strontium aluminum phosphide (Sr3AlP3) (Cmce, #64), at 600 K by r2SCAN+rVV10 → median free path of the heat carriers 25 nm, median group speed of heat-conducting phonon modes 2.6 km/s, τ_median of heat-conducting phonons 8.8 ps
zirconium platinum antimonide (Zr3Pt4Sb4) (I-42m, #121) by r²SCAN → root-mean-square displacement of Zr along one axis at 0 K 0.033 Å, root-mean-square displacement of Pt along one axis at 0 K 0.030 Å, root-mean-square displacement of Sb along one axis at 0 K 0.034 Å
lanthanum silver tin sulfide (La3AgSnS7) (P63, #173) by r²SCAN → max. EO coefficient rij 0.60 pm/V, maximum electro-optic figure of merit n³r 10.7 pm/V, highest n³r normalized by the relative permittivity in the field direction 0.59 pm/V
WTe2 (tungsten ditelluride) (R3m, #160) by r2SCAN and r2SCAN+rVV10 (remark: signs depend on the cell's orientation) → r33^ion 0.09 pm/V, r22^ion 0.08 pm/V, r51^ion 0.02 pm/V, r13^ion 0.01 pm/V